First-principles data

PbGa2Te4 [I422] was studied in a fit to the RPA's screening (on r²SCAN's bands), where its inverse range of the screening equals 1.15 Å⁻¹.

FeTi3Nb2O12 [Pmna] (gap: HSE06, wavelength: 248, period: 100, width: 30, height: 150) was studied in r²SCAN+U with the gap of HSE06, with independent particles, where its film's refractive index n at 248 nm equals 2.63 and its film's extinction coefficient k at 248 nm equals 1.38.

Hf3Co2Cu2Sb4 [#35] was studied in r2SCAN meta-GGA, where its net magnetic moment equals 0.00 μB per atom.

GaAl7Sb8 [#216] (temperature: 300) was studied in Boltzmann equation in r²SCAN+rVV10, where its mean lattice thermal conductivity in r2SCAN with dispersion forces at 300 K equals 41.5 W/(m K), its lattice thermal conductivity in its worst direction at 300 K by the Boltzmann equation in r2SCAN equals 41.54 W/(m K), its ratio of the best direction's lattice thermal conductivity to the worst's at 300 K by the Boltzmann equation in r2SCAN equals 1.00 and its mean width of the phonons, as a share of their frequency, at 300 K by the Boltzmann equation in r2SCAN equals 0.26 %.

Within r²SCAN+U+rVV10, Cu2AlO3 [#59] is found to have a lowest optical vibration of 94 cm⁻¹.

Within r2SCAN meta-GGA, Pt2Mo-type MoNi2 is found to have a net magnetic moment of 0.00 μB per atom.

manganous fluoride (MnF2) [#12] was studied in r²SCAN+U (remark: the magnetic order is undecided), where its net magnetic moment equals 0.00 μB per atom.

KNa11Al4F24(0001) [#146] was studied in r2SCAN meta-GGA (remark: may be polar), where its surface energy equals 0.91 J/m².

Within r2SCAN meta-GGA, BaNi3Ge2 [#194] is found to have a volume of 17.7 Å³ per atom.

SrAl2GeO6 [C2/m] was studied in r2SCAN meta-GGA, where its formation energy equals -2.87 eV per atom.

CsMoBr4 [#160] was studied in r2SCAN meta-GGA, where its formation energy equals -1.25 eV per atom.

Within Boltzmann equation in r²SCAN, TlGaTe2 [I4/mcm] (temperature: 300) is found to have a mean width of the phonons, as a share of their frequency, at 300 K by the Boltzmann equation in r2SCAN of 18.22 %.

Within r2SCAN meta-GGA, the (110) facet of yttrium dodecaboride (YB12) [#225] is found to have a surface energy of 2.65 J/m².

In3O4 [#227] was studied in r²SCAN+rVV10, where its width of the clear window above the lowest plasmon equals 0.00 eV, its width of the hyperbolic range of photon energy equals 0.00 eV, its chroma C* equals 41, its lightness L* equals 36, its redness a* equals 31 and its yellowness b* equals 27.

Within GGA-PBEsol, Li2HfPt2Ag(103) [#123] is found to have a work function of 3.88 eV.

Within r2SCAN meta-GGA, Y4In3SnN4 [#129] is found to have a formation energy of -1.23 eV per atom.